crystal & space group & system & functional & volume per atom [Å3/atom] \\
\hline
Fe2CoPd & P4/mmm & -4.5% (001) biaxial strain & PET-OMat-S (machine-learned potential) & 12.3 \\